Simulation summary

When the band of the torsion of OH bonded to Si (one mode per cell) at the reacting site before the step O-HfI3* + H → O-HfI2* + HI (earlier: HfI4 binds at O-H and loses I as HI) on (101)-oriented alpha-cristobalite SiO2 with 4.9 Q3 Si-OH surface sites per nm² (A_cell = 1.6 nm²) is calculated with DFT (PBEsol) (remark: not checked against measurements; rough, from few k-points), the sum of the two in-plane components of the infrared intensity per cell is 81 km/mol.